DFT results

Formula; Case; Method; Remark; XPS chemical shift of Zn 2p3/2 from the substrate component [eV]
hydroxylated ZnO(10-10) surface of wurtzite with 3.0 terminal OH, 3.0 bridging OH and 3.0 H2O molecules per nm²; "surface Zn atom (bonded to 4 O, and to O of the adsorbate; 1.4 Å below the adsorbate-free surface's top heavy atom) beside reacted acetic acid (split into C2H3O2 (on Zn) and H (on O)), areal coverage of 0.75 per square nanometer"; HSE06 ΔSCF on r2SCAN+rVV10 geometries; other products may be lower; 0.44